DFT results

r2SCANh run on Ti8ZrSi15O48 (P1, No. 1) finished: formation energy = -3.14 eV per atom
r²SCAN run on PbSr6GeO2 (Fm-3m, No. 225), (110) surface plane (remark: on (110), with the saddle 0.58 eV below the gas) finished: ΔE‡_diss from NH3(g) (r²SCAN) = 0.00 eV
LDA against the same structure relaxed again run on AgVF6 (C2/m), compare: structure finished: total energy in the local density approximation minus that of the lower structure in the attempt's report = 14 meV per atom
the study of doping limits (r2SCAN+rVV10, against HSE06's band edges) run on LiGa5S8 (C2) finished: p-type doping limit above the VBM = 1.15 eV, EC − EF at the n-type doping limit = 0.41 eV, minimum of the electron and hole doping limits = 0.41 eV
r²SCAN run on MoZr4C4N (P6_3/mmc, No. 194) finished: magnetic moment = 0.00 μB/atom
r²SCAN run on RaAl3Si (P4/nmm) finished: E_surf for the lowest-energy termination of the most easily formed face = 0.45 J/m², work function ϕ of the energetically favoured termination of the easiest-to-form crystal face = 1.86 eV
r²SCAN run on Sr4Zn4Ge19 (I-43m), (111) surface (remark: may be polar) finished: E_surf = 0.84 J/m²
r2SCAN+U run on FeMg2Li3O6 (C2/m, No. 12), element: O finished: surface V_O formation energy = 1.12 eV
r²SCAN run on Li2SnO3 (lithium stannate) (Immm, No. 71) finished: computed minimum direct band gap = 3.40 eV
DD-r2SCANH with spin-orbit coupling run on ZrLu2CaSeS5 (P1, No. 1) finished: DD-r²SCANH Eg(min. direct) − Eg(fundamental) = 0.10 eV
the study of a defect (r2SCAN+rVV10, against HSE06's band edges, with one trapped carrier's self-interaction removed) run on Mg2GeSeBr2Cl2 (P3m1, No. 156), S-for-Cl substitution finished: ΔHf of the defect at EF = E_VBM + Eg/2 in its most favorable growth limit = 0.04 eV
r2SCAN+rVV10 run on CdPbBr4 (P2/c, No. 13) finished: atomic volume = 30.7 A^3/atom